With ωB97X-D3(BJ), we obtain for gaseous B2Cl4⁺ (doublet, cation of: diboron tetrachloride) a r(B–Cl) of 1.677 Å and a B-B internuclear distance of 1.909 Å. With ωB97X-D3(BJ), we obtain for gaseous B2Cl4⁻ (doublet, anion of: diboron tetrachloride) a r(B–Cl) of 1.811 Å and a B-B internuclear distance of 1.604 Å.